Within DD-RSH-CAM, Cd(OH)Cl in P63mc is found to have a bandgap calculated with the DD-RSH-CAM functional of 5.68 eV.

Within DD-RSH-CAM, Ba2PbB6O12 in R-3, #148 is found to have a bandgap calculated with the DD-RSH-CAM functional of 7.07 eV.

SrCa3N2F2 in P2/c, #13 was studied in DD-RSH-CAM, where its bandgap calculated with the DD-RSH-CAM functional equals 3.71 eV.

Within DD-RSH-CAM, Ba2SnB6O12 in R-3, #148 is found to have a bandgap calculated with the DD-RSH-CAM functional of 5.96 eV.

Within DD-RSH-CAM, BaBON in R3c, #161 is found to have a bandgap calculated with the DD-RSH-CAM functional of 5.31 eV.

Within DD-RSH-CAM, bismuth scandium oxide (BiScO4) in P2/c, #13 is found to have a bandgap calculated with the DD-RSH-CAM functional of 3.84 eV.

Within DD-RSH-CAM, MgCO3 in Pnma, #62 is found to have a bandgap calculated with the DD-RSH-CAM functional of 9.63 eV.

Within DD-RSH-CAM, Cs2SnF4 in Pmmn is found to have a bandgap calculated with the DD-RSH-CAM functional of 7.10 eV.

Within DD-RSH-CAM, TlIn3O3(OH)5F in Pmn21 is found to have a bandgap calculated with the DD-RSH-CAM functional of 3.95 eV.

Ba2SnB6S12 in R-3, #148 was studied in DD-RSH-CAM, where its bandgap calculated with the DD-RSH-CAM functional equals 2.84 eV.

Within DD-RSH-CAM, BaCa3N2F2 in P2/c is found to have a bandgap calculated with the DD-RSH-CAM functional of 3.62 eV.

Within DD-RSH-CAM, ordered Sr0.5Ca0.5O2 in C2, #5 is found to have a bandgap calculated with the DD-RSH-CAM functional of 7.73 eV.

wurtzite CdS in P63mc was studied in DD-RSH-CAM, where its bandgap calculated with the DD-RSH-CAM functional equals 2.82 eV. As measured, it has a band gap of 2.42 eV (hexagonal).